Computed values

Sc₂Al₃Si₂ in #12; DFT (r2SCAN); ε″ (interband, 0.5 eV): 37; ε″ (interband, 0.75 eV): 32; ε″ (interband, 1 eV): 32; ε″ (interband, 1.25 eV): 30; ε″ (interband, 1.5 eV): 29; ε″ (interband, 2 eV): 27
Sc₃Te₄ in #65; r²SCAN+rVV10; ε″ (interband, 3 eV): 7.6; ε″ (interband, 5 eV): 7.7
FeRhAl₂ in #123; DFT (r2SCAN); ε″ (interband, 3 eV): 8.6; ε″ (interband, 5 eV): 8.3
Mg₂RhGeSi in #12; DFT (r2SCAN); ε″ (interband, 3 eV): 17; ε″ (interband, 5 eV): 7.5
Fe₆RhPt in #123; DFT (r2SCAN); ε″ (interband, 3 eV): 16; ε″ (interband, 5 eV): 6.7
YScCuIn in #216; DFT (r2SCAN); ε″ (interband, 3 eV): 13; ε″ (interband, 5 eV): 8.7
Cu₅AlGe in #123; DFT (r2SCAN); ε″ (interband, 3 eV): 7.7; ε″ (interband, 5 eV): 7.0
Sr₂Pt₄CuSb₃ in #115; DFT (r2SCAN); ε″ (interband, 0.5 eV): 41; ε″ (interband, 0.75 eV): 24; ε″ (interband, 1 eV): 16; ε″ (interband, 1.25 eV): 16; ε″ (interband, 1.5 eV): 16; ε″ (interband, 2 eV): 12
CaNiO₃ in #167; r²SCAN+U; ε″ (interband, 0.5 eV): 39; ε″ (interband, 0.75 eV): 21; ε″ (interband, 1 eV): 14; ε″ (interband, 1.25 eV): 16; ε″ (interband, 1.5 eV): 13; ε″ (interband, 2 eV): 8.7
TiNb₃Mo in #8; DFT (r2SCAN); ε″ (interband, 3 eV): 18; ε″ (interband, 5 eV): 16
PdGa₂Al in #63; DFT (r2SCAN); ε″ (interband, 3 eV): 17; ε″ (interband, 5 eV): 6.7
Ta₂MnCo₃ in #166; DFT (r2SCAN); ε″ (interband, 3 eV): 21; ε″ (interband, 5 eV): 10
Ti₃MoAu in #63; DFT (r2SCAN); ε″ (interband, 3 eV): 19; ε″ (interband, 5 eV): 7.5
Mg₈Rh₂Bi₃ in #65; DFT (r2SCAN); ε″ (interband, 0.5 eV): 42; ε″ (interband, 0.75 eV): 42; ε″ (interband, 1 eV): 34; ε″ (interband, 1.25 eV): 29; ε″ (interband, 1.5 eV): 25; ε″ (interband, 2 eV): 20
HfNiCuAl in #186; DFT (r2SCAN); ε″ (interband, 0.5 eV): 32; ε″ (interband, 0.75 eV): 37; ε″ (interband, 1 eV): 29; ε″ (interband, 1.25 eV): 20; ε″ (interband, 1.5 eV): 16; ε″ (interband, 2 eV): 16
ordered BaPd₃In₀.₅Al₀.₅ in #12; DFT (r2SCAN); ε″ (interband, 0.5 eV): 44; ε″ (interband, 0.75 eV): 28; ε″ (interband, 1 eV): 18; ε″ (interband, 1.25 eV): 16; ε″ (interband, 1.5 eV): 17; ε″ (interband, 2 eV): 20
Cu₂ScSe₃ in #12; DFT (r2SCAN); ε″ (interband, 0.5 eV): 27; ε″ (interband, 0.75 eV): 11; ε″ (interband, 1 eV): 3.9; ε″ (interband, 1.25 eV): 2.4; ε″ (interband, 1.5 eV): 2.3; ε″ (interband, 2 eV): 3.4
TiVCu in #129; DFT (r2SCAN); ε″ (interband, 0.5 eV): 60; ε″ (interband, 0.75 eV): 35; ε″ (interband, 1 eV): 27; ε″ (interband, 1.25 eV): 28; ε″ (interband, 1.5 eV): 25; ε″ (interband, 2 eV): 28
Sc4RuInGa2 in R-3m; DFT (r2SCAN); ε″ (interband, 0.5 eV): 48; ε″ (interband, 0.75 eV): 38; ε″ (interband, 1 eV): 39; ε″ (interband, 1.25 eV): 31; ε″ (interband, 1.5 eV): 24; ε″ (interband, 2 eV): 16
Mg₃Au₂Ga₃ in #63; DFT (r2SCAN); ε″ (interband, 0.5 eV): 130; ε″ (interband, 0.75 eV): 65; ε″ (interband, 1 eV): 42; ε″ (interband, 1.25 eV): 32; ε″ (interband, 1.5 eV): 28; ε″ (interband, 2 eV): 18
Ta₂Co₃Au₂ in #166; DFT (r2SCAN); ε″ (interband, 3 eV): 19; ε″ (interband, 5 eV): 11
TaSb in P4/nmm; r²SCAN+rVV10; ε″ (interband, 3 eV): 19; ε″ (interband, 5 eV): 16
Au₂Bi₂Sb in #166; r²SCAN+rVV10; ε″ (interband, 3 eV): 4.5; ε″ (interband, 5 eV): 2.6
PbGaTeO6 in P-31c; DFT (r2SCAN); ε″ (interband, 3 eV): 2.6; ε″ (interband, 5 eV): 0.81
Ho₅S₇ in #12; DFT (r2SCAN); ε″ (interband, 3 eV): 0.46; ε″ (interband, 5 eV): 8.4
TiWNi6 in P-6m2; DFT (r2SCAN); ε″ (interband, 3 eV): 25; ε″ (interband, 5 eV): 8.5
NaPd₃Sn₂ in #183; DFT (r2SCAN); ε″ (interband, 0.5 eV): 24; ε″ (interband, 0.75 eV): 24; ε″ (interband, 1 eV): 28; ε″ (interband, 1.25 eV): 31; ε″ (interband, 1.5 eV): 24; ε″ (interband, 2 eV): 13
TiCoIrAl in #216; DFT (r2SCAN); ε″ (interband, 0.5 eV): 28; ε″ (interband, 0.75 eV): 23; ε″ (interband, 1 eV): 14; ε″ (interband, 1.25 eV): 9.2; ε″ (interband, 1.5 eV): 12; ε″ (interband, 2 eV): 13
CrMnFe₂ in #216; DFT (r2SCAN); ε″ (interband, 3 eV): 21; ε″ (interband, 5 eV): 8.4
Zr₂CuAl₄ in #63; DFT (r2SCAN); ε″ (interband, 3 eV): 17; ε″ (interband, 5 eV): 13
NaCdGe in #44; DFT (r2SCAN); ε″ (interband, 0.5 eV): 8.9; ε″ (interband, 0.75 eV): 14; ε″ (interband, 1 eV): 15; ε″ (interband, 1.25 eV): 14; ε″ (interband, 1.5 eV): 13; ε″ (interband, 2 eV): 16
Zr2Ni4InAl in P-3m1; DFT (r2SCAN); ε″ (interband, 0.5 eV): 26; ε″ (interband, 0.75 eV): 36; ε″ (interband, 1 eV): 23; ε″ (interband, 1.25 eV): 20; ε″ (interband, 1.5 eV): 15; ε″ (interband, 2 eV): 14